First-principles data

compound & symmetry & system & theory & remark & result \\
\hline
rhombohedral ZrNaS$_{2}$ (11$\bar{2}$0) & R$\bar{3}$m & 9.1 Å slab & DFT-LDA & - & density of states N(E) averaged over approximately E$_{F}$ ± 0.2 eV 0.249 states/eV per atom \\
trigonal AlGa$_{3}$NP$_{3}$ & P3m1 & In-on-Ga substitution ($\mathrm{In_{Ga}}$) (next to 1 N), 1 out of 12 & r2SCAN meta-GGA & - & a 3.723 Å; unit-cell parameter c 12.24 Å; average nearest-neighbor distance at the doped site 2.159 Å; ΔV$_{atom}$/V$_{atom}$ 1.756 % \\
trigonal Mo$_{3}$W$_{2}$Ta$_{4}$ & P$\bar{3}$m1 & - & vdW-DF3-opt1 & - & density of states N(E) averaged over approximately E$_{F}$ ± 0.4 eV 0.584 states/eV per atom \\
Ru$_{3}$TaGe$_{2}$ & - & (101) surface slab, ~11 Å thick, indexed on the ordered crystal's axes, outermost Ru replaced by Pt & DFT (PBEsol) & - & vacuum work function 5.0 eV \\
ZrHfS3Te & Cm & - & HSE06+D3(BJ) & doubtful: it includes the strain energy of another functional's geometry & formation energy from the elements -1.6 eV/atom \\
cubic AlAu$_{2}$ (110) & Fm$\bar{3}$m & 12.7 Å slab & HSE03 & doubtful: it includes the strain energy of another functional's geometry & specific surface energy 0.9 J m-2 \\
tetragonal Ga$_{2}$InZr$_{2}$ & P4/mbm & neutral Zr self-interstitial ($\mathrm{Zr_{i}}$), 30-atom supercell, referenced to the pure elements & r2SCAN+SOC & doubtful: it includes the strain energy of another functional's geometry & ΔE$_{f}$ 0.5 eV \\
monoclinic Al$_{6}$Ag & C2/m & - & DFT (PBEsol) & - & cell volume per atom 16 Å3/atom \\
tetragonal Nb$_{5}$Ta$_{4}$Ti (101) & P4/mmm & 9.6 Å slab & r2SCAN+SOC & doubtful & density of states N(E) averaged over approximately E$_{F}$ ± 0.2 eV 1.155 states/eV per atom \\
monoclinic In$_{8}$P$_{3}$As$_{2}$Sb$_{3}$ & Cm & neutral Sb vacancy ($\mathrm{V_{Sb}}$) (site 3 of 3), 48 atoms per supercell & AM05 & doubtful & net spin magnetization integrated over the cell 0.124 μ_B; maximum local spin moment 0.014 μ_B \\
triclinic Ge$_{3}$Si$_{5}$C$_{6}$ & P1 & S-on-C substitution ($\mathrm{S_{C}}$) (site 6 of 6), 1 out of 12 & HSE06 hybrid DFT & doubtful: the cell isn't fully relaxed & substitution energy 2.4 eV \\
Ru2Ir3Zn & P4/mmm & (110) surface, 11.5 Å film & r2SCAN meta-GGA & - & mean nearest-neighbour distance 2.605 Å; z$_{max}$ − z$_{min}$ of the slab's atomic positions 10.03 Å; shortest nearest-neighbor distance 2.569 Å \\